Simulation summary

| Formula | Space group | Method | Result | experiment |
|---|---|---|---|---|
| Li2NbO2F | P63/mmc | PBEsol | net magnetic moment 0.0 μB/atom | - |
| monoclinic tristrontium tungstate (Sr3WO6) | Cc | HSE06 | computed band gap 4.6 eV | - |
| tetragonal Fe2CrO6 | I4122 | PBE | largest atomic moment 2.82 μB; magnetisation 0.00 T; lead of parallel spins over the best other order -465 meV per magnetic atom | - |
| orthorhombic Co(OH)3 | P212121 | r2SCAN+U+rVV10 | formation energy -1.1 eV/atom | Co(OH)3 (phase not stated): formation enthalpy = -177 kcal/mol (298 K) |